Simulation summary

We ran GGA-PBEsol on Bi_Te in sulvanite-type Cu3TaTe4 (1 in 16) and found that its theoretical maximum bandgap in the neighbourhood of the Fermi energy is 0.797 eV and its theoretical energy gap between occupied and unoccupied states is 0.000 eV.

When As_S (next to 2 Cd and 2 Zn) in CdZn3S2Se2 in Amm2 (25% As) is calculated with HSE (remark: doubtful: the run may have ended in a false, metastable or unconverged electronic or spin state), the theoretical maximum bandgap in the neighbourhood of the Fermi energy is 1.374 eV, the net μ_spin per cell is 0.037 Bohr magnetons and the maximum spin magnetic moment on a single atom is 0.011 Bohr magnetons.